Crystal & Method & Remark & Log10 of the forward rate constant in s⁻¹ (200 °C) & Log10 of the forward rate constant in s⁻¹ (300 °C) & Log10 of the forward rate constant in s⁻¹ (400 °C) & Log10 of the backward rate constant in s⁻¹ (300 °C, per site at unit coverages) & Log10 of the reaction probability per collision from the gas (300 °C) \\
\hline
decomposition of surface-bound NHNH to 2 surface-bound NH fragments on the Mo(321) facet & harmonic transition-state theory on rev-vdW-DF2 & this method missed its lab check on barriers & 11.8 & 12.1 & 12.2 & -9.6 & 0.0 \\